Simulation summary

crystal & symmetry & case & method & remark & result \\
\hline
monoclinic CaGaAlS4 & No. 15 & tin-for-gallium substitution, 1 of 6 replaced & PBEsol & - & ΔE_sub 1.45 eV \\
(001)-oriented tetragonal TiCuSb surface & No. 139 & 6.7 Å thick & WC & - & calculated energy gap 0.00 eV \\
tetragonal FeCo2PdNi4 & No. 115 & neutral iron-on-palladium antisite defect, 32-atom cell, chemical potentials of the pure elements & PBEsol & - & energy of formation -0.10 eV \\
NaCuTiF6 & P312 & - & HSE06 & - & volumetric mass density 3.622 g/cm³; mean nearest-neighbour distance 1.967 Å; unit-cell edge length a 5.314 Å; c-axis length 4.656 Å; mean Na–neighbor distance (6 nearest neighbors) 2.292 Å; mean Cu–neighbor distance (6 nearest neighbors) 2.253 Å \\
CaIrP & I41md & (100) surface, 8.3 Å film & r2SCAN & - & mean nearest-neighbour distance 2.474 Å; distance between the top and bottom atomic planes of the slab 6.809 Å; shortest interatomic distance 2.196 Å \\
monoclinic BiIn2Sb3Te9 & No. 8 & - & SevenNet-l3i5 (machine-learned potential) & doubtful: it includes the strain energy of another functional's geometry & E_f -0.20 eV/atom \\
IrAsTe & P21/c & (010) surface, 12.3 Å film & HISS+SOC & - & conduction band minimum below the vacuum level 4.53 eV \\
(0001)-oriented trigonal ScPd2In2 surface & No. 164 & 10.9 Å thick & PBEsol & - & density of states within about 0.2 eV of the Fermi energy 0.343 states/eV per atom \\
(0001)-oriented hexagonal VRu3 surface & No. 194 & 4.2 Å thick & PET-OMat-S (machine-learned potential) & - & surface energy 2.12 J/m^2 \\
tetragonal Mo7Ag & No. 123 & neutral silver vacancy, 32-atom supercell, Mo-rich conditions & PBEsol & - & energy of formation 3.34 eV \\
monoclinic BiSb3S3Te3 & No. 6 & free-standing 2D crystal, number of layers: 1 & HSE06+D3 & - & mean nearest-neighbour distance 2.666 Å; geometric thickness (center to center of the outermost atoms) 7.811 Å; unit-cell edge length a 4.082 Å; b lattice parameter 7.220 Å \\
tetragonal LaMn2BSi2 & No. 123 & aluminum-for-silicon substitution, 1 of 8 replaced & PBEsol & - & ΔE_sub 0.56 eV \\
MnPt2Ni9 & - & (0001) film, about 12 Å thick ({111} on the underlying cubic axes), with Pd for the outermost Ni & r2SCAN & - & workfunction 5.03 eV \\
NaGeBiTe3 & P3m1 & (11-20) surface, 8.6 Å film & r2SCAN & - & surface energy 0.26 J/m^2 \\
LiYMo3O8 & P3m1 & - & HSEsol & - & calculated largest eigenvalue gap in the neighborhood of the Fermi level 2.498 eV; calculated E_gap (HOMO-LUMO) 2.498 eV \\
rhombohedral SrMg2Au4Al & No. 166 & neutral aluminum self-interstitial, simulation box of 32 atoms & vdW-DF-C09 & - & density of states within about 0.4 eV of the Fermi energy 0.340 states/eV per atom \\
Sc3In5 & Cmmm & neutral In vacancy (site 3 of 3), 32-atom cell & HSEsol & - & density of states within about 0.4 eV of the Fermi energy 0.497 states/eV per atom \\
ScTiAs2 & C2/m & - & PET-MAD-S 1.6 (machine-learned potential) & - & volume per atom 19.1 Å³ per atom \\
(100)-oriented tetragonal ordered Hg0.8Zn0.2S surface & No. 119 & 4.1 Å thick & SOGGA & doubtful: it includes the strain energy of another functional's geometry & surface energy 0.22 J/m^2 \\
orthorhombic CsRbTe3 & No. 36 & - & AM05 & - & direction-averaged hole mass mh (harmonic mean) 1.202 m_0 \\
K3F2Br & Immm & (100) surface, 12.8 Å film & r2SCAN & - & conduction band minimum below the vacuum level 0.82 eV \\
orthorhombic HfZr2Co & No. 36 & - & HSE12s & - & calculated energy gap 0.00 eV \\
(110)-oriented cubic Rb2PtH6 surface & No. 225 & 6.0 Å thick & sX-LDA & - & ionization energy 5.81 eV \\
Ti6ZnTe2 & P-62m & (10-10) surface, 6.1 Å film & r2SCAN & - & workfunction 3.61 eV \\
cubic lithium hexahydridoplatinate(IV) (Li2PtH6) & No. 225 & (111) surface, 3.8 Å thick & optB88-vdW & - & conduction band minimum below the vacuum level 2.61 eV \\
ScRu2Ge2 & I4/mmm & neutral Ru-on-Sc antisite, 25-atom cell, from the pure elements & optB88-vdW & doubtful: it includes the strain energy of another functional's geometry & energy of formation 4.04 eV \\
Li2TaNbO6 & R3 & Ti substituting for Ta, 1 in 4 & N12-SX & - & calculated largest eigenvalue gap in the neighborhood of the Fermi level 4.171 eV; total spin magnetic moment of the cell 1 μ_B; largest on-site spin moment 0.243 μ_B \\
(010)-oriented monoclinic Ag2GaS3 surface & No. 9 & 17.9 Å thick & HSE06 & doubtful: it includes the strain energy of another functional's geometry & surface energy 0.42 J/m^2 \\
monoclinic V2IrCoSi2 & No. 6 & neutral vanadium vacancy (site 4 of 8), simulation box of 48 atoms & PBEsol & - & total spin magnetic moment of the cell 0.925 μ_B; largest on-site spin moment 0.328 μ_B \\
wurtzite MgSe & P63mc & Ag substituting for Mg, 1 in 24 & PBEsol+D3(BJ) & - & total spin magnetic moment of the cell 0.998 μ_B; largest on-site spin moment 0.216 μ_B \\
monoclinic ordered Mg0.5Zn0.5Ga2O4 & No. 12 & neutral gallium vacancy (4-fold site), simulation box of 28 atoms & r2SCAN & - & mean outward displacement of first-shell atoms from the defect site 0.162 Å; largest atomic shift in the host crystal 0.204 Å \\
(010)-oriented orthorhombic MgSc6Cu5 surface & No. 65 & 13.8 Å thick & PBEsol & - & surface energy 1.35 J/m^2 \\